r2SCAN+rVV10 predicts that a wurtzite-phase Al$_{0.75}$Y$_{0.25}$N(0001) layer between two copper (111) contacts held at the same potential (single-domain ordered alloy film of 8 cation planes, less abundant cation in zigzag chains, atomically sharp contacts to fcc copper strained to the film, first plane at the interface P points away from) (remark: not checked against measurements) has an out-of-plane polar offset Δz(cation–anion) at cation plane 7 of 0.57 Å and an out-of-plane polar offset Δz(cation–anion) at cation plane 8 of 0.61 Å. r2SCAN+rVV10 on rescaled rev-vdW-DF2 geometries gives O in place of one Si atom 0.6 Å below the Ni-terminated δ-Ni2Si(100) surface (axes b < a < c) (remark: the same calculation in rev-vdW-DF2 missed its lab check on pure metals; the clean slab may be magnetic) an O-for-Si substitutional energy with μ(O) = E(H$_{2}$O, gas) − E(H$_{2}$, gas) and μ(Si) = E(solid Si) per atom of 2.07 eV. LAK + a wind-force scattering model gives the exchange of a host Co atom with a neighboring Co vacancy in CoSi (P2$_{1}$3) (2.7 Å hop along (0.21, -0.29, 0.5) in fractional coordinates) (remark: the same calculation in r2SCAN missed its lab check; the scattering model may not suit this case; may be far off, as the crystal has few carriers; its sign is often wrong in transition metals) an electron-wind coefficient K = Z*$_{wind}$ ρ for current along the jump (negative for a push along the electron flow) of -665 μΩ·cm. r2SCAN+rVV10 predicts that Si(100)-(2×1):H,OH (one OH and one H per dimer, every OH on the same side of the row) after substituting Cl for 0.8 OH per nm² (1.18 nm² slab cell) has a no. of broken back bonds (whole cell) of 0.0. LAK on r2SCAN geometries predicts that an O atom (bonded to 2 In and 2 Zn; to 2 In and 1 Zn without the defect; 3.90 Å from the defect) at interstitial H (charge -1; as a hydroxyl; nearest metals Ga at 2.4 Å, Zn at 2.5 Å, In at 2.6 Å, Zn at 2.7 Å and Ga at 3.1 Å) in amorphous In-Ga-Zn oxide (In:Ga:Zn = 2:1:1) (remark: such values missed their lab check; a learned potential made the glass; metals trap two of the electrons, and in HSE06 such forms are almost never as stable as charge +1; includes a lasting rearrangement of the glass) has a ¹⁷O C_Q of 3.63 MHz. PBEsol gives the 180° polarization domain wall on the (110) plane of orthorhombic ZrO$_{2}$ (space group No. 29, Pca2_1) (with the tetragonal pattern reversed and the polar layers in register) (remark: not checked against measurements) a domain wall formation energy (DWE) of 154.2 mJ/m², a barrier to translate the whole wall by one step with each O remaining in its original cation tetrahedron of 489.5 mJ/m² and a difference in polarization between the two sides of the wall, O staying in its cation tetrahedron of 108.8 μC/cm². r2SCAN+rVV10 predicts that HfO$_{2}$:Be (Pca2₁, 6.25% cation-site substitution, 3.12% of O sites vacant for charge balance) (stress-free, single Hf$_{30}$Be$_{2}$O$_{62}$ special quasirandom structure, lowest-barrier path found without constraints for polarization reversal in 32 formula units) has a volume per cation at the transition state of 33.03 Å³ and a theoretical E$_{gap}$ (at the transition state) of 4.84 eV. r2SCAN-D4//ωB97X-D3(BJ) predicts that e + SiF$_{3}$(SH) → F + SiF$_{2}$(SH)+ + 2e (dissociative ionization, gas phase) (remark: not checked against measurements) has a thermodynamic threshold energy at 0 K of 14.71 eV.